Simulation summary

formula; system; theory; density of states within about 0.4 eV of the Fermi energy [states/eV per atom]; near-EF spin polarization [%]; net spin magnetization integrated over the cell [Bohr magnetons]; maximum spin magnetic moment on a single atom [Bohr magnetons]
L12 CoPt3; substitutional Hf on the Co site, 1 of 8 replaced; AM05; 1.367; -45.08; 19.85; 2.012